Simulation summary

Compound	Space group	Case	Functional	Result	observed
4H-SiC	-	(0001) biaxial strain, ε = +1.2%	HSE06@PBE	calculated band gap 3.17 eV	unstrained SiC (4H, P63mc): band gap 3.26 eV (300 K)
hexagonal ordered InSe0.5S0.5	P-6m2, No. 187	(0001) biaxial strain, ε = -1.6%	HSE06@PBE	calculated lowest direct band-gap energy E_dir 1.501 eV	-